First-principles data

| Crystal | Space group | Case | Functional | Calculated largest Eg near the Fermi energy [eV] | Calculated HOMO-LUMO energy gap ΔEHL [eV] | experimental value |
|---|---|---|---|---|---|---|
| β-B2O3 | - | - | DD-r2SCANH | 12.78 | 12.78 | B2O3 (amorphous): optical gap = 7.2 eV (UV absorption edge) |
| Cd4Zn2S3Te3 | P1 | point defect Au_Cd (site 3 of 4), 1/8 substitution | HSE | 0.797 | 0.000 | - |
| Cd2GeAs4 | Pnma | - | B1WC | 0.813 | 0.813 | - |
| PbSnS2 | P21/c | point defect In_Pb, 1/8 substitution | HSE | 0.845 | 0.000 | undoped PbSnS2 (Pnma): optical gap = 1.05 eV |